Simulation summary

TaSb3O8 (Pc) was studied in DFT (r2SCAN), where its mass density equals 6.99 g/cc, its energy above the lowest-energy combination of other phases equals -1 meV atom⁻¹ and its cohesive energy equals 5.12 eV per atom.

Within DFT (r2SCAN), a (001) slab of cobalt platinum phosphide CoPtP (P4/nmm) (no spin) is found to have a surface energy per unit area of 1.1 J m-2.